{"formula": "PtSrGe", "sg": "Pnma", "case": "compare: structure", "xc": "PBEsol against the same structure", "E − E_ref (PBEsol, ref: lower-energy structure in the trial report) [meV/atom]": 78}
{"formula": "Tb3PbLiTe3", "sg": "Pm-3m", "xc": "r2SCAN", "enthalpy of formation [eV/atom]": -1.40}